Calculated properties

Crystal  System  Method  Remark  Harmonic vibrational frequency [cm^-1]
α-cristobalite SiO2(101) with 4.9 single silanols per nm²  band of the C-H stretch of CH3 bonded to N (the higher in wavenumber of 2 such; one mode per cell) at the reacting site after the step Zr-O-H* + Hf(NMe2)4 → Zr-O-Hf(NMe2)3* + HNMe2 (earlier: ZrCl4 binds at O-H and loses Cl as HCl, then H2O replaces the grafted group's Cl with OH, releasing HCl (three times)), 1.6 nm² cell  rev-vdW-DF2  such values missed their lab check in r2SCAN+rVV10; the product may have lower forms  2934